{"compound": "polar orthorhombic HfO₂", "space_group": "Pca2₁", "system": "substitutional titanium on the hafnium site, spin state with total moment 2 μB for defect charge +2 and 1 μB for defect charge +1", "method": "r2SCAN", "remark": "the same atoms are lower as another defect; one charge would lose its carrier to a band; such values missed their lab check", "effective phonon energy ħΩ in charge state +2, along the +2/+1 configuration coordinate [meV]": 21, "E(q = +1, Req of q = +2) − E(q = +1, Req of q = +1) [eV]": 0.95, "Huang–Rhys factor for lattice relaxation after the charge-state change +2 → +1, evaluated in charge state +1": 27, "effective phonon energy ħΩ in charge state +1, along the +2/+1 configuration coordinate [meV]": 28, "free-to-bound emission linewidth at 0 K (electron capture in charge state +2) [eV]": 0.46}